DFT results

[r2SCAN meta-GGA] Ga2Al5GeSb8 in C2, far pair: a = 8.783 angstrom, lattice constant b = 24.68 angstrom, c = 8.734 angstrom, closest separation of the Ge atom pair = 7.508 angstrom